Within DFT (r2SCAN), Ca7Pb6La2Ge6Si3O34 in Pm is found to have a calculated minimum direct band gap of 3.41 eV.